DFT results

Calculations on Cr2MnO4 (I4_1md) (under biaxial strain of -1.5% in the (100) plane) with DFT (PBEsol) yield a magnetization M of 0.0 Bohr magnetons per atom. In experiments on unstrained Cr2MnO4 (Fd-3m), the saturation moment per atom is 0.176 μB.

With r2SCAN meta-GGA, we obtain for AlFe3 (Fm-3m) a magnetization M of 1.8 Bohr magnetons per atom. In experiments on it, the saturation moment per atom is 1.3 μB.